DFT results

Compound  Symmetry  System  Theory  Remark  Result
Cu2Ni3Sn2  Cm  +4.5% shear strain between [100] and [010]  r2SCAN meta-GGA  -  density of states N(E) averaged over approximately E_F ± 0.2 eV 0.608 states/eV per atom; energy relative to the unstrained structure 2.319 meV per atom; shearing stress 1.131 GPa
W2V3  C2/m  -  DFT-LDA  -  density of states N(E) averaged over approximately E_F ± 0.2 eV 1.040 states/eV per atom
CuCa  P63/mmc  fixed SrCu cell  HSE06 hybrid DFT  -  density of states N(E) averaged over approximately E_F ± 0.2 eV 0.486 states/eV per atom
Cd3Au4Nb2  P-3m1  fixed Zr2Au4Cd3 cell  WC  -  density of states N(E) averaged over approximately E_F ± 0.2 eV 0.628 states/eV per atom
Co3Cr  I4/mmm  -  MVS  doubtful  density of states N(E) averaged over approximately E_F ± 0.2 eV 1.024 states/eV per atom; avg. Fermi velocity v_F 3.170 10⁵ m/s; DOS spin polarization near E_F -67.03 %; maximum spin magnetic moment on a single atom 2.666 μ_B
Rh5Ta  Cmmm  -  r2SCAN meta-GGA  -  density of states N(E) averaged over approximately E_F ± 0.2 eV 0.746 states/eV per atom; G_VRH 150.9 GPa; isotropic Young's modulus in the Voigt–Reuss–Hill (VRH) scheme 382.9 GPa; Poisson's ratio from the Hill-averaged bulk and shear moduli 0.269; longitudinal sound speed in the polycrystalline material 5.946 km/s; polycrystalline shear wave velocity 3.342 km/s
Ni3PtFe2  P4/mmm  (001) in-plane biaxial strain of -1.6%  r2SCAN meta-GGA  -  density of states N(E) averaged over approximately E_F ± 0.2 eV 0.872 states/eV per atom; DOS spin polarization near E_F -60.23 %; maximum spin magnetic moment on a single atom 2.917 μ_B
RhCo4Ga5  P4/mmm  -1% uniaxial strain along [001]  r2SCAN meta-GGA  -  density of states N(E) averaged over approximately E_F ± 0.2 eV 0.372 states/eV per atom; DOS spin polarization near E_F 34.09 %; maximum spin magnetic moment on a single atom 0.588 μ_B
PdO2F  C2221  (010) in-plane biaxial strain of -1.5%  r2SCAN meta-GGA  -  density of states N(E) averaged over approximately E_F ± 0.2 eV 0.454 states/eV per atom; energy relative to the unstrained structure 2.540 meV per atom; average in-plane stress (tensile positive) -2.517 GPa
Pt2TiSi6  P-3m1  -  LAK  -  density of states N(E) averaged over approximately E_F ± 0.2 eV 0.374 states/eV per atom
In5CuPd4  P3m1  (0001) in-plane biaxial strain of +1%  r2SCAN meta-GGA  -  density of states N(E) averaged over approximately E_F ± 0.2 eV 0.412 states/eV per atom; energy relative to the unstrained structure -0.152 meV per atom; average in-plane stress (tensile positive) 0.206 GPa
hcp Al  P63/mmc  -0.8% uniaxial strain along [0001]  DFT-LDA  -  density of states N(E) averaged over approximately E_F ± 0.2 eV 0.417 states/eV per atom; avg. Fermi velocity v_F 14.64 10⁵ m/s